Calculated properties

crystal & system & method & remark & result \\
\hline
m-HfO2 & Cu_{i}-La_{Hf} associate, charge +2, atom: O with 1 Cu at 1.80 Å, 2 Hf at 2.18 to 2.25 Å and 1 La at 2.46 Å, 1.8 Å from the defect & PBEsol ΔSCF on r²SCAN geometries & such values missed their lab check; less sure, as charge may have moved towards the hole & oxygen 1s core-electron binding energy minus its value at the same site in the defect-free lattice 0.96 eV; ΔE_B(O 1s) relative to the perfect-crystal O site average 0.73 eV \\
hydroxylated hexagonal La2O3(0001), with 10.0 OH per nm² & surface O atom (bonded to H and 2 La, and to Hf of the adsorbate; 0.2 Å above the adsorbate-free surface's top heavy atom) beside the adsorbed product of the step O-Hf(NEtMe)3* + H2O → O-Hf(NEtMe)2(OH)* + HNEtMe (earlier: Hf(NEtMe)4 binds at O-H and loses NEtMe as HNEtMe), coverage 0.83 per nm² & HSE06 ΔSCF on r²SCAN+rVV10 geometries & its lab check passed, but had no case like this; one of several forms of this termination; the surface is metastable, as it has a lower form; the substrate's O line converged slowly; the product may have lower forms; a little less sure, as it converged slowly & ΔE_B(O 1s) relative to the substrate line 3.08 eV \\